Calculated properties

r²SCAN+rVV10 predicts that Ga3AsTeSe2 [Cm] has a shortest Ga–Se bond length of 2.33 Å, a shortest Ga–As bond length of 2.44 Å and a shortest Ga–Te bond length of 2.61 Å.
r²SCAN gives Sr2La3NpN6 [C2/m] a ⟨V_Bader⟩(Sr) of 17.5 Å^3, a ⟨V_Bader⟩(La) of 20.6 Å^3, a ⟨V_Bader⟩(Np) of 17.0 Å^3 and a ⟨V_Bader⟩(N) of 16.8 Å^3.
r²SCAN predicts that Ca4GeN4 [P-1] has a Ge-site V_zz of -2.90 ×10²¹ V/m², an EFG asymmetry parameter η at the Ge site of 0.58, a Ge NQCC (absolute value) of 13.7 MHz and a frequency of the uppermost Ge NQR line of 2.22 MHz.
r²SCAN gives SrScRuO6 [P312] a bare conduction-electron plasma energy E_p of 0.28 eV, a lowest plasmon frequency of 8.52 eV, a percentage of solar radiation absorbed by an opaque slab of 70 %, a VLT (10 nm film) of 47 %, a bandwidth of hyperbolic dispersion of 0.19 eV and a ⟨ε_2^inter⟩ (800–2500 nm) of 2.6.